[DFT-r2SCAN] amorphous indium gallium zinc oxide with an atomic ratio of In:Ga:Zn = 2:1:1, O atom (bonded to 4 In; 2.84 Å from the defect) at an O vacancy (charge 0; the missing O was bonded to 2 In and 2 Zn; nearest metals Zn at 1.6 Å, In at 1.9 Å, In at 2.2 Å, Zn at 2.4 Å and In at 3.5 Å) (remark: not checked against measurements; a learned potential made the glass; with the core hole its sign may differ): initial-state O 1s binding-energy shift (relative to its element's mean in the defect-free film) = 0.24 eV, initial-state O 1s binding-energy shift (relative to the same atom without the defect) = 0.26 eV
[DFT-r2SCAN] amorphous-phase InGaZnO₄, O atom (bonded to 1 In and 2 Ga; 3.04 Å from the defect) at interstitial H (charge -1; as a hydroxyl; nearest metals Ga at 2.4 Å, Ga at 2.6 Å, Zn at 2.9 Å, In at 2.9 Å and Zn at 3.0 Å) (remark: not checked against measurements; a learned potential made the glass; it may ionize in a larger cell; metals trap two of the electrons, and in HSE06 such forms are almost never as stable as charge +1; includes a lasting rearrangement of the glass; without the cell's charged background, about 0.2 eV higher per unit of positive charge; with the core hole its sign may differ): initial-state O 1s binding-energy shift (relative to its element's mean in the defect-free film) = 0.22 eV, initial-state O 1s binding-energy shift (relative to the same atom without the defect) = 0.30 eV